Computed values

| Formula | System | Method | Remark | Vacancy-mechanism activation energy referenced to W self-diffusion, ΔE$_{m}$ − E$_{b}$ with E$_{b}$ positive for attraction [eV] |
|---|---|---|---|---|
| Sn on W's site in amorphous Ni55W45 | mean over sites | RPBE on r²SCAN geometries | the same calculation in r2SCAN missed its lab check; a learned potential made the glass; only 1 site gave a value; sites were chosen for an easy hop of the host's atom | -1.37 |
| Li atom occupying an W site in amorphous W$_{50}$Si$_{20}$N$_{30}$ | arithmetic mean over sites | DFT (r2SCAN) | not checked against measurements; a learned potential made the glass; only 1 site gave a value; sites were chosen for an easy hop of the host's atom | -0.99 |
| Rh atom occupying an W site in amorphous W$_{2}$N | arithmetic mean over sites | RPBE on r²SCAN geometries | not checked against measurements; a learned potential made the glass; only 2 sites gave a value; sites were chosen for an easy hop of the host's atom | -0.36 |